First-principles data

r2SCAN+rVV10 run on YLuBa3S6 [R-3c] finished: E_form = -2.5 eV atom⁻¹
r²SCAN run on Al3Au2Sc3 [P-62m] finished: E_form = -0.6 eV atom⁻¹
r²SCAN run on K2PO3F [Pnma] finished: E_form = -2.6 eV atom⁻¹
r²SCAN run on PuPdBa2O6 [Fm-3m] finished: E_form = -2.5 eV atom⁻¹
r²SCAN run on MgAgLiCl4 [Imma] finished: E_form = -1.7 eV atom⁻¹
r²SCAN run on PdRhZrHf [F-43m] finished: E_form = -0.7 eV atom⁻¹
r²SCAN run on Pt2La5Si2 [Cmce] finished: E_form = -0.9 eV atom⁻¹
r²SCAN run on La5B4N9 [Pbcm] finished: E_form = -1.6 eV atom⁻¹
r²SCAN run on LiNbOsAl [F-43m] finished: E_form = -0.4 eV atom⁻¹
r²SCAN run on YGeF7 [P2_1/c] finished: E_form = -3.5 eV atom⁻¹
r2SCAN+rVV10 run on C4H8Cl4O2Te [Cmcm] finished: E_form = -0.5 eV atom⁻¹
r²SCAN run on ZnCuZr2 [P4/mmm] finished: E_form = -0.2 eV atom⁻¹